Simulation summary

At the revPBE+D3 level, Ti5Ge3 (P63/mcm, #193) shows a spin moment at the Ti site of 0.00 μB. According to PBE, spinel LiTi2O4 (Fd-3m) has a spin moment at the Ti site of 0.00 μB.